Simulation summary

gaseous AsO2⁺, cation of: arsenic dioxide
functional: ωB97M-V//ωB97X-D3(BJ)
ground-state spin multiplicity: 1

gaseous InF(OH)⁺, cation of: fluoro(hydroxo)indium
functional: ωB97M-V//ωB97X-D3(BJ)
ground-state spin multiplicity: 1

gaseous NI
functional: ωB97M-V//PBE0-D3(BJ)
ground-state spin multiplicity: 3

gaseous RhBr2⁻, anion of: rhodium dibromide
functional: ωB97M-V//ωB97X-D3(BJ)
ground-state spin multiplicity: 3

gaseous VBr3⁺, cation of: vanadium tribromide
functional: ωB97M-V//ωB97X-D3(BJ)
ground-state spin multiplicity: 2

gaseous SrMe⁻, anion of: methylstrontium
functional: ωB97M-V//ωB97X-D3(BJ)
ground-state spin multiplicity: 1

gaseous SiMeF, name: fluoro(methyl)silicon
functional: ωB97M-V//ωB97X-D3(BJ)
ground-state spin multiplicity: 1

gaseous Rh(SiCl3)Cl2
functional: ωB97M-V//ωB97X-D3(BJ)
remark: a ground state's spin is unsure
ground-state spin multiplicity: 1

gaseous WCp2H2⁻, anion of: bis(cyclopentadienyl)dihydridotungsten
functional: ωB97M-V//ωB97X-D3(BJ)
remark: the ion is at best metastable
ground-state spin multiplicity: 2

gaseous Fe(dmp)3, dmp: 3-dimethylaminopropyl
functional: ωB97M-V//PBE0-D3(BJ)
remark: a ground state's spin is unsure
ground-state spin multiplicity: 4

gaseous Mg(OH)⁻, anion of: hydroxomagnesium
functional: ωB97M-V//ωB97X-D3(BJ)
ground-state spin multiplicity: 1

gaseous RhOBr, name: bromooxorhodium
functional: ωB97M-V//ωB97X-D3(BJ)
ground-state spin multiplicity: 3

gaseous AsEt⁻, anion of: ethylarsenic
functional: ωB97M-V//ωB97X-D3(BJ)
ground-state spin multiplicity: 2

gaseous Ti(NH2)(NMe2)⁻, anion of: amido(dimethylamido)titanium
functional: ωB97M-V//ωB97X-D3(BJ)
ground-state spin multiplicity: 2

gaseous RhCp(CO)⁺, cation of: carbonyl(cyclopentadienyl)rhodium
functional: ωB97M-V//ωB97X-D3(BJ)
ground-state spin multiplicity: 2

gaseous Ru(EtCp)Et⁺, cation of: ethyl(ethylcyclopentadienyl)ruthenium
functional: ωB97M-V//ωB97X-D3(BJ)
ground-state spin multiplicity: 2

gaseous Sn(OH)2
functional: ωB97M-V//PBE0-D3(BJ)
ground-state spin multiplicity: 1

gaseous ReOCl3⁺, cation of: trichlorooxorhenium
functional: ωB97M-V//ωB97X-D3(BJ)
ground-state spin multiplicity: 2

gaseous Ru(cymene), cymene: p-cymene
functional: ωB97M-V//ωB97X-V
ground-state spin multiplicity: 3

gaseous Ge(OMe)3⁺, cation of: trimethoxogermanium
functional: ωB97M-V//ωB97X-D3(BJ)
ground-state spin multiplicity: 1

gaseous InMe
functional: ωB97M-V//PBE0-D3(BJ)
ground-state spin multiplicity: 1

gaseous W(CO)2⁺, cation of: dicarbonyltungsten
functional: ωB97M-V//ωB97X-D3(BJ)
remark: a ground state's spin is unsure
ground-state spin multiplicity: 4

gaseous IrO2(OH)2, name: dihydroxodioxoiridium
functional: ωB97M-V//ωB97X-D3(BJ)
ground-state spin multiplicity: 2

gaseous InClBr⁺, cation of: bromochloroindium
functional: ωB97M-V//ωB97X-D3(BJ)
ground-state spin multiplicity: 1

gaseous AuI2⁺, cation of: gold diiodide
functional: ωB97M-V//ωB97X-D3(BJ)
remark: a ground state's spin is unsure
ground-state spin multiplicity: 3

gaseous Ta(SH)3⁻, rearranged, anion of: tris(sulfanyl)tantalum
functional: ωB97M-V//ωB97X-D3(BJ)
ground-state spin multiplicity: 2

gaseous MoCl2(NH2)⁻, anion of: amidodichloromolybdenum
functional: ωB97M-V//ωB97X-D3(BJ)
ground-state spin multiplicity: 5

gaseous NiMe⁻, anion of: methylnickel
functional: ωB97M-V//ωB97X-D3(BJ)
remark: a ground state's spin is unsure
ground-state spin multiplicity: 3

gaseous Rh(CO)2⁻, anion of: dicarbonylrhodium
functional: ωB97M-V//ωB97X-D3(BJ)
ground-state spin multiplicity: 1

gaseous Mo(OMe)3⁺, cation of: trimethoxomolybdenum
functional: ωB97M-V//ωB97X-D3(BJ)
remark: a ground state's spin is unsure
ground-state spin multiplicity: 1

gaseous RhCp(vtms)(CO), vtms: vinyltrimethylsilane
functional: ωB97M-V//PBE0-D3(BJ)
ground-state spin multiplicity: 1

gaseous Rh(hfac)(cod), cod: 1,5-cyclooctadiene, hfac: hexafluoroacetylacetonato
functional: ωB97M-V//PBE0-D3(BJ)
ground-state spin multiplicity: 1